DFT results

According to r2SCAN+rVV10, Zr₂CoIr₃In₂ (C222, no. 21) (+3% biaxial strain in (010), no Poisson relaxation) has a calculated band gap of 0.00 eV.